Task: estimate the r2SCAN with half a core hole result for an O atom (neighbours Ga at 1.82 Å (which has 4 O), Ga at 1.84 Å (4 O), In at 2.52 Å (6 O)) in non-crystalline In-Ga oxide of metal composition In:Ga = 1:2 (defect-free, quenched sample 7, 1 eV broadening, energy scale calibrated to ZnO's measured peak) (remark: not checked against measurements; a learned potential made the glass).
Answer: X-ray absorption cross-section σ at O K-edge peak 1 of 2 0.83 Mb and O K-edge absorption cross section at the 2nd of 2 peaks 1.35 Mb

Q: What does r2SCAN with half a core hole give for an O atom (neighbours Ga at 1.88 Å (which has 4 O), Ga at 2.15 Å (6 O), In at 2.18 Å (6 O), In at 2.38 Å (6 O)) in non-crystalline In-Ga oxide of metal composition In:Ga = 3:1 (defect-free, quenched sample 5, 1 eV broadening, energy scale calibrated to ZnO's measured peak) (remark: not checked against measurements; a learned potential made the glass)?
A: The X-ray absorption cross-section σ at O K-edge peak 1 of 3 is 1.22 Mb, the O K-edge absorption cross section at the 2nd of 3 peaks is 0.98 Mb and the oxygen K-edge X-ray absorption cross section at peak 3 of 3 is 0.92 Mb.

Task: estimate the LAK with a full core hole on r2SCAN geometries result for an O atom (neighbours Ga at 1.78 Å (which has 4 O), Ga at 1.98 Å (5 O), In at 2.11 Å (6 O)) in amorphous In-Ga oxide (In:Ga = 1:5) (defect-free, quenched sample 3, 1 eV broadening, energy scale calibrated to ZnO's measured peak) (remark: not checked against measurements; a learned potential made the glass).
Answer: X-ray absorption cross-section σ at O K-edge peak 1 of 4 1.14 Mb, O K-edge absorption cross section at the 2nd of 4 peaks 0.78 Mb, oxygen K-edge X-ray absorption cross section at peak 3 of 4 0.59 Mb and peak absorption cross section σ_peak at the oxygen K edge (4th peak out of 4) 0.40 Mb

Q: What does r2SCAN with a full core hole give for an O atom (neighbours Zn at 1.94 Å (which has 4 O), In at 2.17 Å (5 O), In at 2.23 Å (6 O), In at 2.29 Å (6 O)) in amorphous indium gallium zinc oxide with an atomic ratio of In:Ga:Zn = 2:2:1 (defect-free, quenched sample 1, 1 eV broadening, energy scale calibrated to ZnO's measured peak) (remark: not checked against measurements; a learned potential made the glass)?
A: The X-ray absorption cross-section σ at O K-edge peak 1 of 3 is 0.94 Mb, the O K-edge absorption cross section at the 2nd of 3 peaks is 0.80 Mb and the oxygen K-edge X-ray absorption cross section at peak 3 of 3 is 0.84 Mb.

Q: What does LAK with a full core hole on r2SCAN geometries give for an O atom (of a hydroxyl; neighbours In at 2.20 Å (which has 6 O), In at 2.22 Å (6 O), In at 2.22 Å (6 O); H at 0.982 Å; 0.98 Å from the defect) at interstitial H (charge +1; as a hydroxyl; nearest metals Zn at 2.4 Å, Zn at 2.4 Å, In at 2.7 Å, In at 2.7 Å and In at 2.7 Å) in low-density a-InGaZnO4 model with ρ = 5.24 g·cm⁻³ (1 eV broadening, energy scale calibrated to ZnO's measured peak) (remark: not checked against measurements; a learned potential made the glass)?
A: The X-ray absorption cross-section σ at O K-edge peak 1 of 2 is 0.86 Mb and the O K-edge absorption cross section at the 2nd of 2 peaks is 1.43 Mb.

Q: What does r2SCAN with half a core hole give for an O atom (neighbours Zn at 1.90 Å (which has 4 O), Zn at 1.97 Å (4 O), In at 2.11 Å (6 O)) in amorphous In-Ga-Zn oxide (In:Ga:Zn = 1:3:6) (defect-free, quenched sample 8, 1 eV broadening, energy scale calibrated to ZnO's measured peak) (remark: not checked against measurements; a learned potential made the glass)?
A: The X-ray absorption cross-section σ at O K-edge peak 1 of 2 is 1.05 Mb and the O K-edge absorption cross section at the 2nd of 2 peaks is 0.95 Mb.

Q: What does r2SCAN with half a core hole give for an O atom (neighbours Ga at 1.78 Å (which has 4 O), In at 2.04 Å (5 O), In at 2.13 Å (5 O)) in amorphous indium gallium zinc oxide with an atomic ratio of In:Ga:Zn = 1:3:2 (defect-free, quenched sample 8, 1 eV broadening, energy scale calibrated to ZnO's measured peak) (remark: not checked against measurements; a learned potential made the glass)?
A: The X-ray absorption cross-section σ at O K-edge peak 1 of 2 is 0.79 Mb and the O K-edge absorption cross section at the 2nd of 2 peaks is 1.22 Mb.

Task: estimate the r2SCAN with half a core hole result for an O atom (of a hydroxyl; neighbours Ga at 1.87 Å (which has 4 O), Ga at 2.19 Å (5 O); H at 0.972 Å; 0.97 Å from the defect) at interstitial H (charge +1; as a hydroxyl; nearest metals Ga at 2.3 Å, Ga at 2.8 Å, Ga at 2.9 Å, Zn at 2.9 Å and Ga at 3.1 Å) in non-crystalline Ga-Zn oxide of metal composition Ga:Zn = 5:1 (1 eV broadening, energy scale calibrated to ZnO's measured peak) (remark: not checked against measurements; a learned potential made the glass).
Answer: X-ray absorption cross-section σ at O K-edge peak 1 of 2 1.25 Mb and O K-edge absorption cross section at the 2nd of 2 peaks 1.25 Mb

Task: estimate the r2SCAN with a full core hole result for an O atom (of a hydroxyl; neighbours Ga at 1.98 Å (which has 4 O), Zn at 2.26 Å (5 O), In at 2.28 Å (6 O); H at 1.016 Å; 1.02 Å from the defect) at interstitial H (charge +1; as a hydroxyl; nearest metals Ga at 2.3 Å, Zn at 2.5 Å, In at 2.7 Å, Ga at 2.7 Å and Zn at 2.8 Å) in amorphous indium gallium zinc oxide with an atomic ratio of In:Ga:Zn = 2:1:1 (1 eV broadening, energy scale calibrated to ZnO's measured peak) (remark: not checked against measurements; a learned potential made the glass).
Answer: X-ray absorption cross-section σ at O K-edge peak 1 of 3 1.06 Mb, O K-edge absorption cross section at the 2nd of 3 peaks 1.53 Mb and oxygen K-edge X-ray absorption cross section at peak 3 of 3 0.40 Mb

Task: estimate the r2SCAN with half a core hole result for an O atom (neighbours Ga at 1.90 Å (which has 4 O), Ga at 1.93 Å (4 O), Ga at 2.21 Å (5 O), In at 2.22 Å (6 O)) in amorphous indium gallium zinc oxide with an atomic ratio of In:Ga:Zn = 3:2:1 (defect-free, quenched sample 4, 1 eV broadening, energy scale calibrated to ZnO's measured peak) (remark: not checked against measurements; a learned potential made the glass).
Answer: X-ray absorption cross-section σ at O K-edge peak 1 of 3 1.22 Mb, O K-edge absorption cross section at the 2nd of 3 peaks 0.79 Mb and oxygen K-edge X-ray absorption cross section at peak 3 of 3 0.64 Mb

Task: estimate the LAK with a full core hole on r2SCAN geometries result for an O atom (neighbours Ga at 1.81 Å (which has 4 O), Ga at 1.82 Å (4 O), Zn at 2.03 Å (5 O)) in amorphous In-Ga-Zn oxide (In:Ga:Zn = 1:4:1) (defect-free, quenched sample 3, 1 eV broadening, energy scale calibrated to ZnO's measured peak) (remark: not checked against measurements; a learned potential made the glass).
Answer: X-ray absorption cross-section σ at O K-edge peak 1 of 3 1.15 Mb, O K-edge absorption cross section at the 2nd of 3 peaks 0.65 Mb and oxygen K-edge X-ray absorption cross section at peak 3 of 3 0.44 Mb

Task: estimate the r2SCAN with half a core hole result for an O atom (neighbours Zn at 1.92 Å (which has 4 O), In at 2.16 Å (6 O), In at 2.26 Å (5 O), In at 2.28 Å (6 O)) in non-crystalline In-Zn oxide of metal composition In:Zn = 1:1 (defect-free, quenched sample 7, 1 eV broadening, energy scale calibrated to ZnO's measured peak) (remark: not checked against measurements; a learned potential made the glass).
Answer: X-ray absorption cross-section σ at O K-edge peak 1 of 3 1.31 Mb, O K-edge absorption cross section at the 2nd of 3 peaks 0.80 Mb and oxygen K-edge X-ray absorption cross section at peak 3 of 3 0.48 Mb

Q: What does r2SCAN with a full core hole give for an O atom (neighbours Ga at 1.98 Å (which has 4 O), In at 2.05 Å (4 O), In at 2.06 Å (5 O), Zn at 2.11 Å (4 O); 1.87 Å from the defect) at an O vacancy (charge +2; the missing O was bonded to 3 In and 1 Zn; nearest metals Zn at 2.1 Å, In at 2.3 Å, In at 2.4 Å, In at 2.6 Å and Ga at 3.8 Å) in amorphous indium gallium zinc oxide with an atomic ratio of In:Ga:Zn = 3:1:1 (1 eV broadening, energy scale calibrated to ZnO's measured peak) (remark: not checked against measurements; a learned potential made the glass)?
A: The X-ray absorption cross-section σ at O K-edge peak 1 of 2 is 1.07 Mb and the O K-edge absorption cross section at the 2nd of 2 peaks is 0.86 Mb.

Task: estimate the r2SCAN with a full core hole result for an O atom (neighbours Ga at 1.82 Å (which has 4 O), Ga at 1.88 Å (4 O), In at 2.23 Å (6 O); 1.76 Å from the defect) at an O vacancy (charge +2; the missing O was bonded to 1 In and 2 Ga; nearest metals Ga at 1.9 Å, Ga at 2.3 Å, In at 2.5 Å, In at 3.0 Å and Ga at 3.2 Å) in amorphous In-Ga-Zn oxide (In:Ga:Zn = 2:3:1) (1 eV broadening, energy scale calibrated to ZnO's measured peak) (remark: not checked against measurements; a learned potential made the glass).
Answer: X-ray absorption cross-section σ at O K-edge peak 1 of 3 1.37 Mb, O K-edge absorption cross section at the 2nd of 3 peaks 0.67 Mb and oxygen K-edge X-ray absorption cross section at peak 3 of 3 0.62 Mb

Q: What does r2SCAN with half a core hole give for an O atom (neighbours Zn at 1.92 Å (which has 4 O), Zn at 1.94 Å (3 O), Zn at 2.05 Å (4 O), In at 2.14 Å (6 O); 2.52 Å from the defect) at an O vacancy (charge 0; the missing O was bonded to 2 In and 2 Zn; nearest metals Zn at 1.7 Å, In at 1.8 Å, In at 2.1 Å, Zn at 2.9 Å and Zn at 3.5 Å) in non-crystalline In-Zn oxide of metal composition In:Zn = 1:2 (1 eV broadening, energy scale calibrated to ZnO's measured peak) (remark: not checked against measurements; a learned potential made the glass; it may ionize in a larger cell)?
A: The X-ray absorption cross-section σ at O K-edge peak 1 of 4 is 0.93 Mb, the O K-edge absorption cross section at the 2nd of 4 peaks is 1.01 Mb, the oxygen K-edge X-ray absorption cross section at peak 3 of 4 is 1.14 Mb and the peak absorption cross section σ_peak at the oxygen K edge (4th peak out of 4) is 0.54 Mb.

Task: estimate the LAK with a full core hole on r2SCAN geometries result for an O atom (of a hydroxyl; neighbours Zn at 1.91 Å (which has 4 O), In at 2.30 Å (6 O); H at 0.976 Å; 0.98 Å from the defect) at interstitial H (charge +1; as a hydroxyl; nearest metals Zn at 2.4 Å, In at 2.6 Å, In at 2.8 Å, In at 2.9 Å and In at 3.0 Å) in non-crystalline In-Zn oxide of metal composition In:Zn = 2:1 (1 eV broadening, energy scale calibrated to ZnO's measured peak) (remark: not checked against measurements; a learned potential made the glass; the structure isn't a minimum in HSE06).
Answer: X-ray absorption cross-section σ at O K-edge peak 1 of 2 1.34 Mb and O K-edge absorption cross section at the 2nd of 2 peaks 0.73 Mb

Q: What does r2SCAN with a full core hole give for an O atom (neighbours Ga at 1.89 Å (which has 4 O), Ga at 1.93 Å (4 O), Ga at 1.98 Å (4 O); 2.02 Å from the defect) at an O vacancy (charge +2; the missing O was bonded to 3 Ga; nearest metals Ga at 2.3 Å, Ga at 2.3 Å, Ga at 2.5 Å, Ga at 3.1 Å and Ga at 3.1 Å) in glassy Ga2O3 (1 eV broadening, energy scale calibrated to ZnO's measured peak) (remark: not checked against measurements; a learned potential made the glass)?
A: The X-ray absorption cross-section σ at O K-edge peak 1 of 3 is 1.42 Mb, the O K-edge absorption cross section at the 2nd of 3 peaks is 1.09 Mb and the oxygen K-edge X-ray absorption cross section at peak 3 of 3 is 0.40 Mb.

Q: What does r2SCAN with a full core hole give for an O atom (neighbours In at 2.06 Å (which has 6 O), In at 2.08 Å (4 O), In at 2.16 Å (5 O)) in amorphous indium gallium zinc oxide with an atomic ratio of In:Ga:Zn = 2:1:2 (defect-free, quenched sample 7, 1 eV broadening, energy scale calibrated to ZnO's measured peak) (remark: not checked against measurements; a learned potential made the glass)?
A: The X-ray absorption cross-section σ at O K-edge peak 1 of 2 is 0.95 Mb and the O K-edge absorption cross section at the 2nd of 2 peaks is 0.88 Mb.

Task: estimate the LAK with a full core hole on r2SCAN geometries result for an O atom (neighbours In at 2.07 Å (which has 5 O), In at 2.07 Å (5 O), In at 2.09 Å (6 O)) in non-crystalline In-Ga oxide of metal composition In:Ga = 2:1 (defect-free, quenched sample 6, 1 eV broadening, energy scale calibrated to ZnO's measured peak) (remark: not checked against measurements; a learned potential made the glass).
Answer: X-ray absorption cross-section σ at O K-edge peak 1 of 4 0.97 Mb, O K-edge absorption cross section at the 2nd of 4 peaks 0.82 Mb, oxygen K-edge X-ray absorption cross section at peak 3 of 4 0.40 Mb and peak absorption cross section σ_peak at the oxygen K edge (4th peak out of 4) 0.40 Mb

Q: What does r2SCAN with a full core hole give for an O atom (neighbours Ga at 1.85 Å (which has 4 O), Zn at 2.07 Å (5 O), Zn at 2.09 Å (4 O), Zn at 2.31 Å (5 O)) in amorphous Ga-Zn oxide (Ga:Zn = 1:2) (defect-free, quenched sample 3, 1 eV broadening, energy scale calibrated to ZnO's measured peak) (remark: not checked against measurements; a learned potential made the glass)?
A: The X-ray absorption cross-section σ at O K-edge peak 1 of 2 is 1.06 Mb and the O K-edge absorption cross section at the 2nd of 2 peaks is 0.59 Mb.

Task: estimate the r2SCAN with a full core hole result for an O atom (neighbours Zn at 1.92 Å (which has 4 O), Zn at 1.95 Å (4 O), Zn at 2.02 Å (4 O), In at 2.15 Å (6 O)) in non-crystalline In-Zn oxide of metal composition In:Zn = 1:3 (defect-free, quenched sample 6, 1 eV broadening, energy scale calibrated to ZnO's measured peak) (remark: not checked against measurements; a learned potential made the glass).
Answer: X-ray absorption cross-section σ at O K-edge peak 1 of 3 0.91 Mb, O K-edge absorption cross section at the 2nd of 3 peaks 0.86 Mb and oxygen K-edge X-ray absorption cross section at peak 3 of 3 0.45 Mb

Q: What does r2SCAN with half a core hole give for an O atom (neighbours In at 2.09 Å (which has 4 O), In at 2.22 Å (6 O), In at 2.24 Å (6 O), In at 2.45 Å (6 O)) in amorphous In2O3 (defect-free, quenched sample 7, 1 eV broadening, energy scale calibrated to ZnO's measured peak) (remark: not checked against measurements; a learned potential made the glass)?
A: The X-ray absorption cross-section σ at O K-edge peak 1 of 2 is 1.32 Mb and the O K-edge absorption cross section at the 2nd of 2 peaks is 0.77 Mb.

Q: What does LAK with a full core hole on r2SCAN geometries give for an O atom (neighbours Ga at 1.81 Å (which has 4 O), In at 2.07 Å (6 O), In at 2.17 Å (5 O)) in non-crystalline In-Ga oxide of metal composition In:Ga = 1:1 (defect-free, quenched sample 5, 1 eV broadening, energy scale calibrated to ZnO's measured peak) (remark: not checked against measurements; a learned potential made the glass)?
A: The X-ray absorption cross-section σ at O K-edge peak 1 of 4 is 0.82 Mb, the O K-edge absorption cross section at the 2nd of 4 peaks is 0.90 Mb, the oxygen K-edge X-ray absorption cross section at peak 3 of 4 is 0.62 Mb and the peak absorption cross section σ_peak at the oxygen K edge (4th peak out of 4) is 0.56 Mb.

Q: What does LAK with a full core hole on r2SCAN geometries give for the mean spectrum of 8 random O atoms in non-crystalline In-Zn oxide of metal composition In:Zn = 5:1 (defect-free, quenched sample 7, 1 eV broadening, energy scale calibrated to ZnO's measured peak) (remark: not checked against measurements; a learned potential made the glass)?
A: The X-ray absorption cross-section σ at O K-edge peak 1 of 2 is 0.93 Mb and the O K-edge absorption cross section at the 2nd of 2 peaks is 0.65 Mb.